DFT results

| crystal | space group | functional | result |
|---|---|---|---|
| AlVO4 | P2/c, monoclinic | r²SCAN | field gradient Vzz (Al) 0.58 ×10²¹ V/m²; field gradient's asymmetry (Al) 0.63; quadrupole coupling size (Al) 2.06 MHz; highest NQR line (Al) 0.578 MHz; field gradient Vzz (V) 4.85 ×10²¹ V/m²; field gradient's asymmetry (V) 0.67 |
| Ba2AlSbSe5 | Cmc21 | r2SCAN+rVV10 | field gradient Vzz (Al) -1.19 ×10²¹ V/m²; field gradient's asymmetry (Al) 0.52; quadrupole coupling size (Al) 4.21 MHz; highest NQR line (Al) 1.21 MHz; field gradient Vzz (Sb) -13.4 ×10²¹ V/m²; field gradient's asymmetry (Sb) 0.02 |